First-principles data

Cu2O(100) with 5.6 bridging OH per nm² (a model of copper's native oxide), reaction Ta(NMe2)5 → Ta(NMe2)4* + NMe2* (with further changes of bonds; Ta(NMe2)5 = pentakis(dimethylamido)tantalum), 1.43 nm² cell / rev-vdW-DF2//r²SCAN+rVV10 (remark: not checked against measurements; other bonds change too) / reaction energy (from the separated reactants to the adsorbed products, with the surface annealed): -1.64 eV